Simulation summary

Experiment gives SiO2 (phase not stated) an electron affinity of 0.9 eV. Calculations on the (100) surface of stishovite (SiO2) (P42/mnm) (10.5 Å film) with RPBE+D3 yield an electron affinity of 3.8 eV.
Calculations on the rhombohedral boron subphosphide (0001) surface (R3̄m) (7.9 Å thick layer) with PBE+D3(BJ) yield an electron affinity of 4.2 eV.
With PBEsol, we obtain for the orthorhombic strontium bromide (100) surface (Pnma) (11.5 Å thick layer) an electron affinity of 2.9 eV.
Calculations on the rhombohedral magnesium silicon nitride (112̄0) surface (R3̄m) (8.5 Å thick layer) with LDA yield an electron affinity of 2.5 eV.